| Compound | Symmetry | Case | Theory | (4+/3+) charge transition level above the VBM [eV] | (4+/3+) charge transition level below the CBM [eV] | (3+/2+) charge transition level above the VBM [eV] | (3+/2+) charge transition level below the CBM [eV] | (2+/+) charge transition level above the VBM [eV] | (2+/+) charge transition level below the CBM [eV] |
|---|---|---|---|---|---|---|---|---|---|
| ferroelectric LiTaO3 | R3c | interstitial O | HSE06 hybrid DFT | 0.44 | 4.96 | 0.54 | 4.87 | 1.53 | 3.88 |